Cu2S(101) (P43212)/Ba3As2O8(01-12) (R-3m) heterojunction | r2SCAN+rVV10 with HSE06 band edges | Ev(Cu2S) - Ev(Ba3As2O8) 3.16 eV | Ec(Cu2S) - Ec(Ba3As2O8) -1.79 eV
BaS(100) (Fm-3m)/GeO2(01-11) (P3121) heterojunction, fit 2 | r2SCAN+rVV10 with HSE06 band edges | Ev(BaS) - Ev(GeO2) 2.29 eV | Ec(BaS) - Ec(GeO2) -0.0787 eV
SrZn2As2(10-11) (P-3m1)/Ba4Sb2O(101) (I4/mmm) heterojunction | r2SCAN+rVV10 with HSE06 band edges | Ev(SrZn2As2) - Ev(Ba4Sb2O) 0.0431 eV | Ec(SrZn2As2) - Ec(Ba4Sb2O) 0.175 eV
GeF2(101) (P212121)/MgTiO3(0001) (R-3) heterojunction | r2SCAN+rVV10 with HSE06 band edges | Ev(GeF2) - Ev(MgTiO3) 0.990 eV | Ec(GeF2) - Ec(MgTiO3) 0.865 eV